DFT results

η-AuSn4 (Ccce), +1.6% (010) biaxial strain | PBEsol | density of states within about 0.2 eV of the Fermi level: 0.429 states/eV per atom | mean in-plane stress, positive in tension: 1.137 GPa
PdCoNi6 (P4/mmm) | PW91 | density of states within about 0.2 eV of the Fermi level: 1.312 states/eV per atom | spin polarisation near the Fermi level: -75.92 % | largest spin moment on one atom: 1.798 μB
RuFe2Pt (P4/mmm) | PBEsol (remark: not the ground state) | density of states within about 0.2 eV of the Fermi level: 1.653 states/eV per atom | spin polarisation near the Fermi level: -21.46 % | largest spin moment on one atom: 2.929 μB
TaMo (Pm-3m), at the lattice parameters of WMo | LDA | density of states within about 0.2 eV of the Fermi level: 0.543 states/eV per atom | mean Fermi velocity: 8.667 10⁵ m/s
Hf5CN4 (C2/m) | PBE | density of states within about 0.2 eV of the Fermi level: 0.280 states/eV per atom
Gd2CuO4 (I4/mmm), -3% biaxial strain in the (001) plane | PBE (remark: doubtful) | density of states within about 0.2 eV of the Fermi level: 0.096 states/eV per atom | spin polarisation near the Fermi level: 5.45 %
IrAu3N (Pm-3m), at the lattice parameters of IrCu3N | PBEsol | density of states within about 0.2 eV of the Fermi level: 0.379 states/eV per atom
ordered TiS0.5Se1.5 (P3m1) | rSCAN | density of states within about 0.2 eV of the Fermi level: 0.219 states/eV per atom
PdNiGe2 (Pmn21) | PBE | density of states within about 0.2 eV of the Fermi level: 0.262 states/eV per atom
NiFe (R-3m) | PBE | density of states within about 0.2 eV of the Fermi level: 0.911 states/eV per atom | mean Fermi velocity: 3.442 10⁵ m/s | spin polarisation near the Fermi level: -61.92 % | largest spin moment on one atom: 2.554 μB; vs measured: Fe0.5Ni0.5 (alloy, Fm-3m): ordered moment = 2.54 μB (single crystal, for Fe, 300 K, disordered, neutron scattering)
TiTa (P4/mmm) | PBEsol | density of states within about 0.2 eV of the Fermi level: 1.602 states/eV per atom
PbTiO2Te (I4mm) | r2SCAN+rVV10 | density of states within about 0.2 eV of the Fermi level: 0.275 states/eV per atom
CaSbCl (Fmmm) | PBE | density of states within about 0.2 eV of the Fermi level: 0.157 states/eV per atom
1T-PtSe2 (P-3m1) | SCAN | density of states within about 0.2 eV of the Fermi level: 0.156 states/eV per atom
copper antimony diselenide (CuSbSe2) (R3m) | r2SCAN | density of states within about 0.2 eV of the Fermi level: 0.463 states/eV per atom | mean Fermi velocity: 4.142 10⁵ m/s
Mn3Co3Pt2 (P4mm), +2% biaxial strain parallel to (001), zero out-of-plane strain | rVV10 (remark: not the ground state) | density of states within about 0.2 eV of the Fermi level: 1.036 states/eV per atom | spin polarisation near the Fermi level: -38.59 % | largest spin moment on one atom: 3.506 μB
Fe2Ni (P-3m1), +1.5% biaxial strain parallel to (10-10), zero out-of-plane strain | PBEsol | density of states within about 0.2 eV of the Fermi level: 1.264 states/eV per atom | mean Fermi velocity: 2.590 10⁵ m/s | spin polarisation near the Fermi level: -63.07 % | largest spin moment on one atom: 2.497 μB | mean in-plane stress, positive in tension: 6.193 GPa
IrWO4 (Cmmm), P = 5 GPa | optB86b-vdW+U | density of states within about 0.2 eV of the Fermi level: 0.258 states/eV per atom
PtNiSi (P3m1) | TPSS | density of states within about 0.2 eV of the Fermi level: 0.386 states/eV per atom
ordered HfW0.5Mo0.5N2 (C2/m), [010] axis strained uniaxially by +1.2% | r2SCAN | density of states within about 0.2 eV of the Fermi level: 0.247 states/eV per atom | energy relative to the unstrained cell: 2.044 meV/atom | uniaxial stress, positive in tension: 4.801 GPa
rock-salt ZrN (Fm-3m) | RPBE | density of states within about 0.2 eV of the Fermi level: 0.345 states/eV per atom | mean Fermi velocity: 9.950 10⁵ m/s
CoAuSn8 (C222) | PBEsol | density of states within about 0.2 eV of the Fermi level: 0.384 states/eV per atom | shear modulus (Hill average): 32.16 GPa | Young's modulus (Hill average): 83.32 GPa
TaSi (Cmmm) | r2SCAN | density of states within about 0.2 eV of the Fermi level: 0.387 states/eV per atom | mean Fermi velocity: 8.814 10⁵ m/s
TiCu (R-3m) | LAK | density of states within about 0.2 eV of the Fermi level: 1.090 states/eV per atom | mean Fermi velocity: 3.672 10⁵ m/s
La2RuAlO6 (I4/m), +1% biaxial strain parallel to (001), zero out-of-plane strain | PBE | density of states within about 0.2 eV of the Fermi level: 0.429 states/eV per atom | spin polarisation near the Fermi level: -90.83 % | largest spin moment on one atom: 0.688 μB
zinc-blende hafnium mononitride, +2% biaxial strain parallel to (110), zero out-of-plane strain | PW91 | density of states within about 0.2 eV of the Fermi level: 0.333 states/eV per atom | mean Fermi velocity: 7.258 10⁵ m/s
Cr4ZnSiC2 (P-6m2), +1.6% biaxial strain in the (0001) plane, other dimensions held | PBEsol | density of states within about 0.2 eV of the Fermi level: 0.735 states/eV per atom | energy relative to the unstrained cell: 6.757 meV/atom | mean in-plane stress, positive in tension: 7.047 GPa
AuAgCd2 (Fm-3m) | RPBE | density of states within about 0.2 eV of the Fermi level: 0.257 states/eV per atom | mean Fermi velocity: 14.33 10⁵ m/s
AgIn2Sn2 (I4/mmm) | optB88-vdW | density of states within about 0.2 eV of the Fermi level: 0.461 states/eV per atom
MnNi2Ge (Fm-3m), at the lattice parameters of MnNi2Sb | PBE | density of states within about 0.2 eV of the Fermi level: 0.712 states/eV per atom | mean Fermi velocity: 4.018 10⁵ m/s | spin polarisation near the Fermi level: -20.97 % | largest spin moment on one atom: 3.661 μB
TiWO5 (Amm2), [001] axis strained uniaxially by +1.5% | PBE | density of states within about 0.2 eV of the Fermi level: 0.078 states/eV per atom | energy relative to the unstrained cell: 1.761 meV/atom | uniaxial stress, positive in tension: 2.762 GPa
Ru2Ni (Cmme), on the lattice of Fe2Ni | optB86b-vdW | density of states within about 0.2 eV of the Fermi level: 1.651 states/eV per atom